When AsCl3 (R-3) (at 6 GPa) is calculated with GLLB-SC, the calculated band gap E<sub>g</sub> is 4.83 eV.